DFT results

PBEsol gives HfZrMoZn [P4mm, #99] a bulk modulus B0 of 132 GPa.

PET-OMat-S (machine-learned potential) predicts that Sc5Zn4Al [P4/mmm, #123] has a bulk modulus B0 of 74 GPa.

PBEsol predicts that YPdAuAg [I-4m2, #119] has a bulk modulus B0 of 123 GPa.

PET-MAD-S 1.6 (machine-learned potential) gives Na5AuBr4 [C2/m, #12] a bulk modulus B0 of 21 GPa.

PBEsol gives SbAsP6 [R3, #146] a bulk modulus B0 of 40 GPa.

MACE-MPA-0+D3(BJ) (machine-learned potential) predicts that Hf3ZrSn2S4Se8 [Cm] has a bulk modulus B0 of 28 GPa.

MACE-MPA-0 (machine-learned potential) predicts that CsRb3RhO4 [Cm] has a bulk modulus B0 of 25 GPa.

SevenNet-0 (machine-learned potential) gives NiRhAgCu3 [I4/mmm, #139] a bulk modulus B0 of 154 GPa.

HSE06 predicts that BaLa2Co [P-3m1] has a bulk modulus B0 of 22 GPa.

PET-OMat-S (machine-learned potential) predicts that CaMg4La5 [P4/mmm, #123] has a bulk modulus B0 of 27 GPa.

PBEsol predicts that V2TaNb2C5 [C2/m] has a bulk modulus B0 of 305 GPa.

AM05 gives Ba2SrSnO [P4/mmm, #123] a bulk modulus B0 of 42 GPa.

PBEsol predicts that SrCuO4 [P-1, #2] has a bulk modulus B0 of 69 GPa.

HSE06 gives Sr2In3GaO8 [R-3m, #166] a bulk modulus B0 of 134 GPa.

PET-OMat-S (machine-learned potential) gives CoNi2B [P1, #1] a bulk modulus B0 of 236 GPa.

PBEsol predicts that La6PtZn5 [Cmmm, #65] has a bulk modulus B0 of 59 GPa.

PET-MAD-S 1.6 (machine-learned potential) predicts that In6P2As3Sb [P2/m, #10] has a bulk modulus B0 of 65 GPa.

PBEsol gives Sc2Pd2Sn [P4/mbm, #127] a bulk modulus B0 of 114 GPa.

MACE-MPA-0 (machine-learned potential) gives Mg4IrCu2 [R-3m, #166] a bulk modulus B0 of 61 GPa.

SG4 predicts that antifluorite Be2C has a bulk modulus B0 of 207 GPa.

PBEsol gives InAlAsSb [P3m1, #156] a bulk modulus B0 of 54 GPa.

MACE-MPA-0 (machine-learned potential) gives Ta6Mo5Co [Immm, #71] a bulk modulus B0 of 267 GPa.

PET-MAD-S 1.6 (machine-learned potential) gives Li2CuAs [Cmcm, #63] a bulk modulus B0 of 42 GPa.

r²SCAN predicts that Nb2SnPb3 [Fdd2, #43] has a bulk modulus B0 of 93 GPa.